Calculated properties

TiIrO4 (Cmmm) | SevenNet-0 (machine-learned potential) | lowest zone-center optical phonon frequency (negative if imaginary) -142.2 cm-1
Ti2CO (R-3m) | DFT-PBEsol | lowest zone-center optical phonon frequency (negative if imaginary) 246.9 cm-1